DFT results

Task: estimate the HSE06 on r²SCAN geometries result for an O atom (neighbours Ga at 1.90 Å (which has 3 O), Ga at 1.91 Å (5 O), In at 2.14 Å (6 O); 2.98 Å from the defect) at an O vacancy holding one H (charge -1; as H on metal; the missing O was bonded to 3 Ga; nearest metals Ga at 1.9 Å, Ga at 2.2 Å, Ga at 2.5 Å, Ga at 2.5 Å and Ga at 2.9 Å) in a-In-Ga-O (cation ratio In:Ga = 1:2) (remark: such values missed their lab check; a learned potential made the glass; metals trap two of the electrons, and in HSE06 such forms are almost never as stable as charge +1; includes a lasting rearrangement of the glass).
Answer: quadrupole coupling C_Q of ¹⁷O 5.81 MHz and field-gradient asymmetry η 0.28

Task: estimate the LAK on r²SCAN geometries result for an O atom (bonded to 4 In; to 3 In without the defect; 3.56 Å from the defect) at interstitial H (charge +1; as a hydroxyl; nearest metals In at 2.6 Å, In at 2.7 Å, In at 2.8 Å, In at 2.9 Å and In at 3.0 Å) in amorphous In-Zn oxide (In:Zn = 2:1) (remark: such values missed their lab check; a learned potential made the glass).
Answer: quadrupole coupling C_Q of ¹⁷O 3.16 MHz